DFT results

At the r2SCAN+U level, KNiCoF<sub>6</sub> [#5] shows a mean Bader charge (K) of 0.92 e, a mean Bader charge (Ni) of 1.49 e, a mean Bader charge (Co) of 1.98 e and a mean Bader charge (F) of -0.73 e. According to r2SCAN, Sc<sub>6</sub>RhAg [#139] has a mean Bader charge (Sc) of 0.70 e. According to r2SCAN, Co<sub>3</sub>Ni<sub>12</sub>Al [#123] has a mean Bader charge (Co) of 0.24 e, a mean Bader charge (Ni) of -0.23 e and a mean Bader charge (Al) of 2.05 e. At the r2SCAN level, Li4Sc3PaS8 [R-3m] shows a mean Bader charge (Li) of 0.91 e, a mean Bader charge (Sc) of 1.82 e, a mean Bader charge (Pa) of 2.14 e and a mean Bader charge (S) of -1.40 e. At the r2SCAN level, La4IrSb [P21/m] shows a mean Bader charge (La) of 1.04 e, a mean Bader charge (Ir) of -2.34 e and a mean Bader charge (Sb) of -1.81 e. At the r2SCAN level, Nb2Mn3Ir [C2] shows a mean Bader charge (Nb) of 0.90 e, a mean Bader charge (Mn) of 0.04 e and a mean Bader charge (Ir) of -1.94 e. At the r2SCAN+rVV10 level, Ce<sub>2</sub>SiCl<sub>2</sub> [#166] shows a mean Bader charge (Ce) of 1.67 e, a mean Bader charge (Si) of -1.81 e and a mean Bader charge (Cl) of -0.77 e. According to r2SCAN+rVV10, LiTl<sub>3</sub>Np<sub>2</sub>S<sub>6</sub> [#12] has a mean Bader charge (Li) of 0.91 e, a mean Bader charge (Tl) of 0.60 e, a mean Bader charge (Np) of 2.02 e and a mean Bader charge (S) of -1.13 e. At the r2SCAN+rVV10 level, Cs<sub>2</sub>OsBr<sub>2</sub>Cl<sub>4</sub> [#139] shows a mean Bader charge (Cs) of 0.86 e, a mean Bader charge (Os) of 1.40 e, a mean Bader charge (Br) of -0.47 e and a mean Bader charge (Cl) of -0.55 e. At the r2SCAN level, BaLa<sub>2</sub>Ru [#160] shows a mean Bader charge (Ba) of 0.19 e, a mean Bader charge (La) of 0.86 e and a mean Bader charge (Ru) of -1.91 e. At the r2SCAN level, CrCo<sub>2</sub>Pt<sub>9</sub> [#123] shows a mean Bader charge (Cr) of 1.18 e, a mean Bader charge (Co) of 0.78 e and a mean Bader charge (Pt) of -0.30 e. At the r2SCAN+U level, HgCrF<sub>6</sub> [#2] shows a mean Bader charge (Hg) of 1.44 e, a mean Bader charge (Cr) of 2.34 e and a mean Bader charge (F) of -0.63 e.